[RPBE on rescaled r2SCAN geometries] TiAlN2 in #141, I_i, energetically most favorable site, gaseous I2 as the I reservoir (remark: not checked against measurements; the small cell strains the interstitial, raising its energy): solution energy E_sol excluding zero-point energy = 13.54 eV, solution energy including r2SCAN zero-point energy = 13.58 eV
[ωB97X-D3(BJ)] reactant complex of the gas-phase ligand exchange Cu(P(CH3)3)(acac) + BH3 → CuH(P(CH3)3) + BH2OC(CH3)(CHC(CH3)(O)), singlet; acac: acetylacetonate: distance between the B and O atoms that become bonded in the reaction = 1.59 angstrom, B–O Mayer BO (bond made in the reaction) = 0.59
[r2SCAN on r2SCAN+rVV10 geometries] hydroxyl-covered hexagonal La2O3(0001) bearing 10.0 OH groups per square nanometer, N atom (in C7H11NZr; bonded to 2 C and Zr; accepting an H bond from O) of the adsorbed product of the step O-H* + O-Zr(C5H5)(NMe2)2* → (O)2Zr(C5H5)(NMe2)* + HNMe2 (earlier: ZrCp(NMe2)3 binds at O-H and loses NMe2 as HNMe2), 0.83 nm⁻² coverage (remark: one of several forms of this termination; the surface is metastable, as it has a lower form; the product may have lower forms): ground-state QTAIM charge of N = -1.27 e
[binary-encounter-Bethe (BEB) theory on Hartree-Fock orbitals with an ωB97M-V threshold] gaseous SbCl3(NHMe2), name: trichloro(dimethylamine)antimony (remark: not checked against measurements): k_ion (Maxwellian electrons, k_BT = 2 eV) = 4.6e-16 m³/s, k_ion (Maxwellian electrons, k_BT = 3 eV) = 4e-15 m³/s, k_ion (Maxwellian electrons, k_BT = 5 eV) = 2.7e-14 m³/s, k_ion (Maxwellian electrons, k_BT = 10 eV) = 1.5e-13 m³/s
[r²SCAN] amorphous In-Ga oxide (In:Ga = 3:1), In atom (bonded to 5 O; 2.92 Å from the defect) at interstitial H (charge +1; as a hydroxyl; nearest metals Ga at 2.5 Å, In at 2.6 Å, In at 2.9 Å, In at 3.0 Å and In at 3.1 Å) (remark: not checked against measurements; a learned potential made the glass; without the cell's charged background, about 0.2 eV higher per unit of positive charge; with the core hole its sign may differ): initial-state In 1s core-level shift (CLS) from the mean In binding energy in the defect-free film = -0.16 eV, In 1s binding energy shift without final-state effects, relative to the same atom in the absence of the defect = 0.10 eV
[HSE06//r2SCAN+rVV10] Ge(111), with one Cl on each top Ge atom, after adsorbing 9.6 Cl per nm², removal of one surface atom as GeCl2(g), 1.25 nm² cell (remark: not checked against measurements; a rebuilt layer, which a real surface needn't reach; an upper bound): energy cost of removal at the easiest site found, with any ligands abstracted from the surface = 1.44 eV
[LAK on r2SCAN geometries] amorphous In-Ga-Zn oxide (In:Ga:Zn = 3:2:1), O atom (bonded to 3 In and 1 Ga at 1.88 to 2.35 Å), defect-free, quenched sample 6 (remark: such values missed their lab check; a learned potential made the glass): nuclear quadrupole coupling constant C_Q of ¹⁷O = 2.62 MHz
[r²SCAN] Si_Ga defect near the interface of Si3N4 with the polar faces of GaN, 4.0 Å into the GaN from interface 2 (N-face (000-1) GaN against Si3N4), site bonded to 4 N (remark: one site in one model; shallow levels aren't counted): equilibrium defect charge state across the full band gap of GaN = 1 e
[DD-PBE0 on HSE06 geometries] AlN, Ti_Al–Y_Al pair, charge 0, spin 1/2, about Cs symmetry, nucleus: Al with 4 N at 1.84 to 1.91 Å, 3.22 Å from the atom with the most spin, mean of 2 alike (remark: the isotropic part lacks core polarization): ²⁷Al Fermi contact coupling A_iso = 1.93 MHz, axial part b of the aluminum-27 hyperfine interaction (A∥ = A_iso + 2b) = 0.65 MHz
[optB88-vdW//rev-vdW-DF2] reaction Ru(Me-amd)2(CO)2* + H* → Ru(Me-amd)(CO)2* + HMe-amd* on Al/Ru-terminated RuAl(110), HMe-amd: N,N'-dimethylacetamidine, Me-amd: N,N'-dimethylacetamidinate (remark: the same calculation in rev-vdW-DF2 missed its lab check; only an estimate, as no saddle converged): transition-state energy relative to the separately adsorbed reactants = 1.04 eV
[r²SCAN] amorphous In-Ga oxide (In:Ga = 1:2), O atom (bonded to 1 In and 2 Ga; to 2 In and 1 Ga without the defect; 3.66 Å from the defect) at an O vacancy (charge 0; the missing O was bonded to 2 In and 1 Ga; nearest metals Ga at 1.6 Å, In at 1.7 Å, In at 2.7 Å, In at 2.9 Å and Ga at 3.4 Å) (remark: such values missed their lab check; a learned potential made the glass; the sign means little, as η is near 1): nuclear quadrupole coupling constant C_Q of ¹⁷O = -4.84 MHz, quadrupolar asymmetry = 0.91
[r²SCAN] TiN in #225, fully relaxed (111)[1-10] shear deformation (remark: past the first instability in r2SCAN): lowest vibrational frequency of a small supercell strained 21% in shear (rigid translations removed, imaginary shown as negative) = -3.27 THz
[r²SCAN] GaN in #186, ordered alloy with aluminum at a site fraction x = 1/8 on the gallium sublattice, B4 parent lattice, cell formula Ga7AlN8, cell symmetry P3m1, total charge 0, tensile axis [0001], uniaxial stress conditions: length of the most stretched Ga–N bond at 0% tensile strain = 1.960 angstrom, length of the most stretched Ga–N bond at 1% tensile strain = 1.971 angstrom, length of the most stretched Ga–N bond at 2.5% tensile strain = 1.989 angstrom, length of the most stretched Ga–N bond at 5% tensile strain = 2.024 angstrom, length of the most stretched Ga–N bond at 7.5% tensile strain = 2.070 angstrom, length of the most stretched Ga–N bond at 10% tensile strain = 2.124 angstrom
[r²SCAN] monoclinic ZrO2 in #14, Pd_Zr, total spin moment of 1 μB in the -1 charge state and 0 μB in the -2 charge state, with a metastable structure in the -2 charge state (remark: a lower electronic state was found; the host also self-traps holes; such values missed their lab check): PL FWHM (0 K, hole capture, initial charge -2) = 0.50 eV
[rev-vdW-DF2] amorphous SiO2 with 4.1 OH/nm², band of the Si-O stretch of OH bonded to Si (3 modes per cell) at the reacting site before the step O-H* + O-Hf(OH)3* → (O)2Hf(OH)2* + H2O (earlier: HfCl4 binds at O-H and loses Cl as HCl, then H2O replaces the grafted group's Cl with OH, releasing HCl (three times)), computational cell 1.5 nm² in area (remark: not checked against measurements; one small patch, and a learned potential made the glass): IR band intensity per simulation cell (electric field along the surface normal) = 62 km/mol
[HSE06 on r2SCAN geometries] amorphous oxide with a metal composition of In:Ga:Zn = 1:1:2, Zn atom (bonded to 4 O; 2.83 Å from the defect) at interstitial H (charge +1; as a hydroxyl; nearest metals Ga at 2.4 Å, Zn at 2.5 Å, Ga at 2.7 Å, Zn at 2.8 Å and In at 2.9 Å) (remark: such values missed their lab check; a learned potential made the glass): QCC C_Q for Zn-67 = 5.5 MHz